DFT results

1. polar o-ZrO2 with 6.25% of the cations replaced by Si, clamped to the polar phase's (001) plane at 0% biaxial strain, in its own lowest orientation, one quasi-random Zr30Si2O64 cell: r²SCAN (remark: not checked against measurements) energy relative to the monoclinic film 23.3 meV per formula unit
2. bulk LiF (Fm-3m), etch reaction LiF(s) + NMe3(g) → LiF(NMe3)(g): RPBE//r2SCAN+rVV10 (remark: only r2SCAN+rVV10 has a lab check's verdict) ΔE_rxn per atom removed (overall reaction) 1.63 eV